Within rev-vdW-DF2, an ordered monolayer of the thiol C12H23F3S (R-SH → RS* + H*, R = 12,12,12-trifluorododecyl, H* on a surface anion) on bare anatase TiO2(101) (3.45 molecules per nm², 2 per cell) (remark: not checked against measurements; protons moved, so the layer isn't quite the equation's product) is found to have a grafting energy per molecule from the vapour onto the ungrafted surface (favourable when negative) of -1.71 eV and a SAM formation energy per area vs the unfunctionalized surface and gas-phase precursor (favorable when negative) of -5.9 eV/nm².